Computed values

beryllium (Be) [P63/mmc, hexagonal], γ-line for a rigid shift of 1/3[2-1-10] on the (0001) plane by LDA on r2SCAN geometries (remark: not checked against measurements) => unstable stacking fault energy (also relaxed sideways) 856 mJ/m²
β-Ga2O3 (C2/m) with Ge on 4.17% of the Ga sites (1.6×10²¹ cm⁻³), periodic array of neutral dopants, site beside 4 O, at the undoped r2SCAN lattice, site symmetry m, no spin-orbit coupling by TASK on r2SCAN geometries (remark: the same calculation in HSE06 missed its lab check; another form is close in energy, and other methods may prefer it) => rise of the absorption edge (undoped host with as many electrons in rigid bands) 1.293 eV, optical effective mass (undoped host with as many electrons in rigid bands) 0.492 m_e, unscreened plasma energy (undoped host with as many electrons in rigid bands) 2.11 eV
an adlayer of NH3 on N/Ti-terminated TiN(100), 1.07 nm² cell by rev-vdW-DF2 => work function (0.9 per nm²) 2.63 eV, mean Bader charge per adsorbate (0.9 per nm²) 0.03 e, work function (3.7 per nm²) 2.29 eV, mean Bader charge per adsorbate (3.7 per nm²) -0.07 e, work function (5.6 per nm²) 2.43 eV, mean Bader charge per adsorbate (5.6 per nm²) -0.10 e
InGaZnO4 (amorphous, low density, 4.75 g/cm³), In atom (bonded to 5 O; 3.90 Å from the defect) at an O vacancy holding one H (charge -1; as H on metal; the missing O was bonded to 2 In and 1 Ga; nearest metals Ga at 1.9 Å, In at 2.0 Å, In at 2.2 Å, Zn at 3.3 Å and Zn at 3.4 Å) by HSE06 on r2SCAN geometries (remark: such values missed their lab check, which had only other elements; a learned potential made the glass; the structure isn't a minimum in HSE06; metals trap two of the electrons, and in HSE06 such forms are almost never as stable as charge +1) => quadrupole coupling C_Q of ¹¹⁵In -264 MHz
hafnium silicate (HfSiO4) [I41/amd, tetragonal], Si monovacancy (V_Si), total magnetic moment 2 μB for q = 0 and 1 μB for q = -1 by HISS (remark: the same atoms are lower as another defect; such values missed their lab check) => emission width at 0 K (electron capture at charge 0) 0.64 eV, emission width at 0 K (hole capture at charge -1) 0.58 eV
methylated a-SiO2 slab modeling SiOCH, bearing 2.8 Si-CH3 groups and 1.4 OH groups per nm², reaction [C5H15N2Si]* + Ru(tmm)(CO)3 → [C5H15N2Si]Ru(tmm)(CO)2* + CO (Ru(tmm)(CO)3 = tricarbonyl(trimethylenemethane)ruthenium) at a full inhibitor layer of tris(dimethylamino)(methyl)silane (bound by SiMe(NMe2)3 + H* → SiC5H15N2* + C2H7N; 0.7 per nm²), A = 1.45 nm² per cell by r2SCAN+rVV10 (remark: an unconfirmed saddle; one patch of a glass that a learned potential made; the slab may have a lower form) => Bader charge of the reacting N atom at the transition state -1.45 e, Bader charge of the reacting Ru atom at the transition state 0.86 e, Bader charge of the reacting C atom at the transition state 1.11 e
GaN:Mg (P6₃mc) with [Mg] = 6.1×10²⁰ cm⁻³ (1.39% of Ga sites), periodically repeated neutral dopants, lattice constants fixed at the undoped r2SCAN values, no SOC by TASK on r2SCAN geometries (remark: the same calculation in HSE06 missed its lab check) => theoretical change in the band gap on doping (between the host-like band edges) 0.008 eV
the reaction CCN* → C2* + N* on Al-terminated RuAl(100) by optB88-vdW//rev-vdW-DF2 (remark: not checked against measurements) => reaction energy (each species adsorbed separately) 0.38 eV